First-principles data

Ca2BiIO6 (space group R3) was studied in DFT-r2SCAN (remark: without LO-TO splitting), where its highest zone-center phonon frequency equals 655 cm-1.
Heusler YCu2In (space group Fm-3m) was studied in PET-OMat-S (machine-learned potential) (remark: without LO-TO splitting), where its highest zone-center phonon frequency equals 183 cm-1.
Within DFT (LDA), GeSnS3Te (space group P3m1) (-1.5% (0001) biaxial strain) (remark: without LO-TO splitting) is found to have a highest zone-center phonon frequency of 354 cm-1.
Within DFT-PBEsol, Al2S3 (space group Pbcn) (remark: without LO-TO splitting) is found to have a highest zone-center phonon frequency of 436 cm-1.
TiPdCuAu (space group I-4m2) was studied in DFT-r2SCAN (remark: without LO-TO splitting), where its highest zone-center phonon frequency equals 229 cm-1.
Ca2MoO5 (space group C2) was studied in HSEsol (remark: without LO-TO splitting), where its highest zone-center phonon frequency equals 856 cm-1.
In2Al3As3Bi2 (space group R3m) was studied in DFT-PBEsol (remark: without LO-TO splitting), where its highest zone-center phonon frequency equals 329 cm-1.
Li2CdGeS2Se2 (space group C2) was studied in DFT-PBEsol (remark: without LO-TO splitting), where its highest zone-center phonon frequency equals 395 cm-1.
ICl (space group P21/c) was studied in rVV10 (remark: without LO-TO splitting), where its highest zone-center phonon frequency equals 291 cm-1.
AlP (space group P4_2/mnm) ((100) in-plane biaxial strain of +3%, no out-of-plane cell relaxation) was studied in r2SCAN+D3(BJ)-ATM (remark: without LO-TO splitting), where its highest zone-center phonon frequency equals 432 cm-1.
Within r2SCAN+D3(BJ)-ATM, RaSr2Se3 (space group P-3m1) (remark: without LO-TO splitting) is found to have a highest zone-center phonon frequency of 181 cm-1.
Mo6RuNi (space group Pm-3) was studied in DFT-PBEsol (remark: without LO-TO splitting), where its highest zone-center phonon frequency equals 284 cm-1.
ZrSnO4 (space group I4_1md) was studied in DFT-r2SCAN (remark: without LO-TO splitting), where its highest zone-center phonon frequency equals 772 cm-1.
Rb2YH5 (space group I4mm) was studied in WC (remark: without LO-TO splitting), where its highest zone-center phonon frequency equals 1331 cm-1.
MgCd2ZnSe4 (space group R3m) (on the lattice of MgCd2ZnS4) was studied in DFT-HSE06 (remark: without LO-TO splitting), where its highest zone-center phonon frequency equals 364 cm-1.
Within rVV10, rock-salt PbSe (strained +4.5% in shear between [110] and [001]) (remark: without LO-TO splitting) is found to have a highest zone-center phonon frequency of 51 cm-1. Measurements on unstrained PbSe (NaCl type, Fm-3m) find a zone-centre TO phonon of 44 cm⁻¹ (77 K).
Ta3WCo2 (space group Fmm2) (+1.5% (001) biaxial strain) was studied in DFT-HSE06 (remark: without LO-TO splitting), where its highest zone-center phonon frequency equals 345 cm-1.
FrRbK2OBr2 (space group I4mm) (with the lattice vectors of FrRbK2OI2) was studied in DFT-PBEsol (remark: without LO-TO splitting), where its highest zone-center phonon frequency equals 276 cm-1.
LaAgPt2Tl2 (space group Cccm) was studied in DFT-PBEsol (remark: without LO-TO splitting), where its highest zone-center phonon frequency equals 194 cm-1.
Pt8Ga (space group I4/mmm) was studied in DFT-r2SCAN (remark: without LO-TO splitting), where its highest zone-center phonon frequency equals 178 cm-1.
CoNiCuAl2 (space group P3m1) was studied in DFT-HSE06 (remark: without LO-TO splitting), where its highest zone-center phonon frequency equals 391 cm-1.
Within DFT-r2SCAN, Mg2HgZn2Te5 (space group R3m) (remark: without LO-TO splitting) is found to have a highest zone-center phonon frequency of 284 cm-1.
W2VMo (space group Fm-3m) was studied in DFT-HSE06 (remark: without LO-TO splitting), where its highest zone-center phonon frequency equals 304 cm-1.
PbCd2Se3 (space group Imm2) (with the lattice vectors of PbCd2S3) was studied in DFT-PBEsol (remark: without LO-TO splitting), where its highest zone-center phonon frequency equals 225 cm-1.